First-principles data

r²SCAN predicts that an O atom (bonded to 2 In and 1 Ga; 3.13 Å from the defect) at an O vacancy holding two H (charge +2; as one H on metal and a hydroxyl; the missing O was bonded to 2 In and 2 Zn; nearest metals In at 1.9 Å, In at 2.1 Å, Zn at 2.4 Å, Zn at 3.1 Å and Ga at 3.6 Å) in low-density non-crystalline InGaZnO₄ (mass density 5.53 g/cm³) (remark: such values missed their lab check; a learned potential made the glass) has a ¹⁷O C_Q of 5.32 MHz and an electric-field-gradient (EFG) asymmetry η of 0.40.